Simulation summary

At the HSE06 level, a (0 1 1) slab of SrV2O10As2 in P212121 (top layer OAs (out of OAs2), then 2 O (out of O5As) and OAs, from the bulk band edges) shows an electron affinity (EA) of 4.82 eV.